Computed values

crystal  symmetry  system  functional  remark  isotropic ¹¹⁹Sn hyperfine coupling a [MHz]  axial ¹¹⁹Sn hyperfine coupling b (A∥ = a + 2b) [MHz]
rutile SnO2  P42/mnm  Nb on Sn's site next to Zn on Sn's site, charge 0, spin 1/2, about Cs symmetry, nucleus: Sn with 6 O at 2.01 to 2.08 Å, 4.7 Å from the atom with the most spin  r²SCAN on HSE06 geometries  the isotropic part lacks core polarization  22.8  0.41
baddeleyite-type hafnium dioxide  -  Sn substitutional on Hf adjacent to a Lu substitutional on Hf, charge +1, spin 1, about C1 symmetry, nucleus: Sn with 6 O at 2.00 to 2.14 Å, part of the defect, 4.49 Å from the atom with the most spin  HSE06 hybrid DFT  the isotropic part lacks core polarization  55.0  3.25
germanium  -  H interstitial adjacent to substitutional Sn, at the measured lattice, charge 0, spin 1/2, about C3v symmetry, nucleus: Sn with 4 Ge at 2.60 to 2.84 Å, part of the defect and with the most spin  PBEsol on HSE06 geometries  this charge is never the stable one; not a gapped ground state in this method; sensitive to the k-mesh; rough, as it's sensitive to the k-mesh; the isotropic part lacks core polarization  -701  -67.2